monoclinic Se8Sn2TaV in P2/m, bismuth at the selenium position (next to 1 Sn and 2 Ta), 1 in 16
functional: rVV10
density of states within about 0.4 eV of the Fermi level: 0.427 states/eV per atom
spin polarisation near the Fermi level: 25.91 %
net spin moment of the cell: 2.189 μB
largest spin moment on one atom: 1.301 μB